DFT results

PBEsol ΔSCF on r2SCAN+rVV10 geometries gives a surface Ru atom (bonded to H, 6 Al and 4 Ru, and to C of the adsorbate; level with the adsorbate-free surface's top heavy atom; one of 2 alike) beside intact adsorbed CoCp2 on bare RuAl (110) substrate (at a coverage of 1.00/nm²) (remark: its lab check passed, but had no case like this; partly dissociated, with a bond stretched by over 18%; at best metastable, as a reacted form is lower) a Ru 3d5/2 CLS relative to the substrate component of 0.28 eV.